According to r2SCAN+rVV10 with HSE06 band edges, the Cu₂ZnSiTe₄(001) [I4̄2m]/AlGaAs₂(100) [P4̄m2] [zincblende (110)] interface has a valence band offset ΔE_v (positive if lower in AlGaAs₂) of 0.79 eV and a conduction band offset ΔE_c (positive if lower in AlGaAs₂) of -0.08 eV.
According to r2SCAN+rVV10, AgGaSe₂(110) [I4̄2d] with a KNdTe₂(101̄4) [R3̄m] overlayer has a W_sep of 0.44 J m-2, a shortest interatomic distance across the interface of 2.63 angstrom and an interface dipole potential of -0.70 eV.
According to dielectric-dependent PBE0, the a-Mg₀.₉Hf₀.₁O₀.₈N₀.₂/4H-SiC interface (remark: a learned potential made the glass) has a theoretical insulator bandgap E_g of 4.250 eV.
According to r2SCAN+rVV10 with HSE06 band edges, Fm-3m LuS(100) on P21/c Ca3WO6(010) (remark: this method failed a lab check: a barrier's change between two metals on one substrate) has a Schottky barrier to the conduction band of 0.22 eV and a Schottky barrier to the valence band of 4.40 eV.
According to r2SCAN+rVV10, Fm-3m TiC(100) on P-3m1 Sb2Te(0001) has a W_sep of 0.61 J m-2, a shortest interatomic distance across the interface of 2.25 angstrom and an interfacial contact potential of 0.29 eV.
According to r2SCAN meta-GGA, Ti substituting for Ni at the NiSi(001)/Si(001) interface (1.12·10¹⁴ at./cm²) (remark: an idealized interface; this method failed its lab check) has a Φ_Bn of 0.61 eV and a barrier height for hole injection from the contact of 0.17 eV.
According to r2SCAN+rVV10 with HSE06 band edges, SnO(001) [P4/nmm] contacted by TiSi₂(111) [Fddd] (remark: this method failed a lab check: a barrier's change between two metals on one substrate) has a Schottky barrier to the conduction band of -0.16 eV and a Schottky barrier to the valence band of 0.41 eV.
According to r2SCAN with hybrid band edges, amorphous Be0.8Si0.2O1.2 on monolayer WS2 (remark: a learned potential made the glass; this method failed its lab check) has a conduction band offset (Be₀.₈Si₀.₂O₁.₂ minus WS₂) of 2.983 eV and a valence band offset (barrier for holes from WS₂ into Be₀.₈Si₀.₂O₁.₂) of 3.281 eV.
At the r2SCAN with HSE06 band edges level, HfSi in contact with Si(100), with interfacial Au (remark: this method failed its lab check) shows a Schottky barrier to the conduction band of 0.56 eV and a Schottky barrier to the valence band of 0.56 eV.
At the HSE06 hybrid DFT level, Si in place of Ge at the interface of NiGe(010) on Ge(001) (1.55×10¹⁴ per cm²) (remark: an idealized interface; the same calculation in r2SCAN failed its lab check) shows a dopant segregation energy (interface minus Ge bulk) of -0.35 eV, a dopant energy at the interface relative to that in bulk NiGe of 0.01 eV and a transfer energy from bulk Ge to bulk NiGe of -0.36 eV.
At the HSE06 hybrid DFT level, the Si-on-Si₀.₇₅Ge₀.₂₅(001) heterojunction with As incorporated on an interfacial Ge or Si lattice site (1.66·10¹⁴ at./cm²) (remark: the alloy is an ordered stand-in) shows a dopant energy at the interface relative to that in bulk Si₀.₇₅Ge₀.₂₅ of 0.00 eV, a dopant segregation energy (interface minus Si bulk) of -0.01 eV and a partitioning energy (bulk Si minus bulk Si₀.₇₅Ge₀.₂₅) of 0.00 eV.
At the r2SCAN+rVV10 level, Ga₂AsP(100) [P4̄m2] [zincblende (110)] with a ThTe(110) [Pm3̄m] overlayer shows a shortest interatomic distance across the interface of 2.92 angstrom and an interface dipole potential of -1.94 eV.
According to r2SCAN+rVV10 with HSE06 band edges, CuGaS₂(110) [I4̄2d] contacted by WSi₂(101) [I4/mmm] (remark: this method failed a lab check: a barrier's change between two metals on one substrate) has a Schottky barrier to the conduction band of 0.82 eV and a Schottky barrier to the valence band of 1.37 eV.
According to r2SCAN+rVV10 with HSE06 band edges, a Sb₂Te₂Se/ZrNBr van der Waals heterostructure has a conduction band offset ΔE_c (positive if lower in ZrNBr) of -0.024 eV.
At the r2SCAN+rVV10 level, the CuAlSe₂(110) [I4̄2d]/AlGaAs₂(112) [P4̄m2] [zincblende (110)] interface, coincidence cell 3 (remark: not checked against measurements) shows a valence band offset ΔE_v (positive if lower in AlGaAs₂) of 0.02 eV and a conduction band offset ΔE_c (positive if lower in AlGaAs₂) of 0.16 eV.
According to r2SCAN meta-GGA, LaSi2 on 3C-SiC(110) has a specific interfacial energy of 2.01 J m-2.
At the r2SCAN+rVV10 level, ZrO₂(111) [Fm3̄m] with a TaB(001) [Cmcm] overlayer shows a shortest interatomic distance across the interface of 2.03 angstrom and an interface dipole potential of 0.06 eV.
At the r2SCAN+rVV10 with HSE06 band edges level, the AlF₃(0001) [R3̄c]/MoTe₂(0001) [P6₃/mmc] interface shows a valence band offset ΔE_v (positive if lower in MoTe₂) of -9.37 eV and a conduction band offset ΔE_c (positive if lower in MoTe₂) of 0.17 eV.
At the r2SCAN+rVV10 level, Fm-3m TiC(100) on P-3m1 CaCd2P2(0001) (remark: this method failed a lab check: work of separation) shows a W_sep of 0.87 J m-2.
According to r2SCAN meta-GGA, YGa2 on ZnO(000-1) has a specific interfacial energy of -2.70 J m-2.
At the r2SCAN with hybrid band edges level, amorphous Hf0.6La0.4O1.54N0.17 on 4H-SiC (remark: a learned potential made the glass) shows a valence band offset (barrier for holes from 4H-SiC into Hf₀.₆La₀.₄O₁.₅₄N₀.₁₇) of 1.259 eV.
According to r2SCAN+rVV10 with HSE06 band edges, BaF₂(110) [Fm3̄m] contacted by TiSe(101̄0) [P6₃/mmc] (remark: this method failed a lab check: a barrier's change between two metals on one substrate) has a Schottky barrier to the conduction band of 4.43 eV and a Schottky barrier to the valence band of 4.40 eV.
At the r2SCAN+rVV10 with HSE06 band edges level, the Ba₂OTe(001) [P4/nmm]/AlGaN₂(010) [Pmc2₁] [wurtzite (10-10)] interface shows a valence band offset ΔE_v (positive if lower in AlGaN₂) of 0.54 eV and a conduction band offset ΔE_c (positive if lower in AlGaN₂) of -1.44 eV.
At the dielectric-dependent PBE0 level, the a-HfO₁.₂₂N₀.₅₂/monolayer MoS₂ interface (remark: a learned potential made the glass; this method failed its lab check) shows a theoretical insulator bandgap E_g of 4.308 eV.